We ran harmonic transition-state theory on optB88-vdW//rev-vdW-DF2 on cyclo[CCH(O)CH2CH2CCHCH2CH2]* + * → cyclo[CCH(O)CH2CH2CCHCH2CH]* + H* over Rh(211) (remark: the same calculation in rev-vdW-DF2 missed its lab check on barriers) and found that its log10 kf(200 °C) in s⁻¹ is 11.0, its log10 kf(300 °C) in s⁻¹ is 11.4, its log10 kf(400 °C) in s⁻¹ is 11.7 and its lg(k_rev/s⁻¹) at 300 °C, site-normalised, unit coverages is 5.8.
When the gas-phase reaction Si(CH3)3(N(CH3)2) + Si(NH2)(OSiH3)3 → Si(CH3)3(NHSi(OSiH3)3) + HN(CH3)2 (second reactant: a molecular model of an amino group on oxide; surface modeled: silicon oxynitride) is calculated with r²SCAN-D4//ωB97X-D3(BJ) (remark: not checked against measurements), the 298 K reaction enthalpy is -21.2 kJ/mol.
When interstitial As in ZnInGaO4 in R3m is calculated with DD-RSH-CAM (remark: this charge state isn't settled), the shortest As–O bond length, q = +3 is 1.77 angstrom and the shortest As–O bond length, q = +1 is 1.80 angstrom.
We ran r²SCAN+rVV10 on the reaction N-H* + SiH(NMe2)3 → N-Si(NMe2)3* + H2 (first ligand exchange) on β-Si3N4(0001) with 6.0 NH2 and 6.0 NH per nm² (1.50 nm² cell) and found that its Bader charge on the reacting N atom in the transition state is -1.85 e and its Bader charge on the reacting Si atom in the transition state is 3.18 e.
When Si_Pd–V_Pd defect complex in PdSi in Pnma is calculated with PBEsol (remark: the same calculation in r2SCAN missed its lab check on diffusion in compounds; a lower path may exist), the Em (∥ a) is 2.27 eV, the Qa (E_f + Em), stoichiometric crystal at 300 °C is 4.66 eV, the b-axis migration barrier is 1.43 eV, the b-axis diffusion activation energy, E_f + Em, stoichiometric crystal at 300 °C is 3.82 eV, the activation energy for migration along [001] is 2.27 eV and the Q∥c (formation plus migration), stoichiometric crystal at 300 °C is 4.66 eV.
We ran transition-state theory on ωB97M-V//r²SCAN+rVV10 on the etch step (*Si)2(*SiH)SiH + H2(g) → (*Si)2SiH2 + *SiH2 (H2 breaking the Si-Si dimer bond) on Si(100)-(2×1) surface with every surface dimer terminated by one H per atom (lateral cell area of 1.18 nm²) (remark: r2SCAN+rVV10 missed its lab check on barriers) and found that its log10 r (r in s⁻¹ per free site) from the gas phase at 1 Torr, 25 °C is -40.2, its log10 r (r in s⁻¹ per free site) from the gas phase at 1 Torr, 250 °C is -20.9 and its log10 r (r in s⁻¹ per free site) from the gas phase at 1 Torr, 600 °C is -10.6.
We ran one-shot HSE06 on r²SCAN+rVV10 orbitals and geometries on a free-standing (001) film of 6 cation layers cut from β (C2/m) Ga2O3 (indexed on a 12.2 × 3.0 × 5.8 Å cell, 2×1 cell, with 2 HF taken up on each face per 37 Å² cell) (remark: this method missed its lab check; sensitive to the arrangement of H; the k-mesh can miss a band edge) and found that its ionization energy (IE) from the bulk VBM to the mean vacuum level of the two faces is 9.39 eV.
We ran scalar-relativistic r²SCAN on the Si–Zn pair (neutral atoms, isolated) (spin treatment: unrestricted, state: lowest found) and found that its ⟨S^2⟩ at 0.5 Å separation is 0.00, its ⟨S^2⟩ at 0.6 Å separation is 0.84, its ⟨S^2⟩ at 0.7 Å separation is 0.26, its ⟨S^2⟩ at 0.8 Å separation is 2.01, its ⟨S^2⟩ at 0.9 Å separation is 2.01 and its ⟨S^2⟩ at 1 Å separation is 2.01.